According to r²SCAN+rVV10 with HSE06 band edges, cubic PdAs₂(100)/tetragonal Cu₂WS₄(001) (remark: this method failed a lab check: a barrier's change between two metals on one substrate) has an n-SBH of 0.87 eV and a p-SBH of 1.43 eV.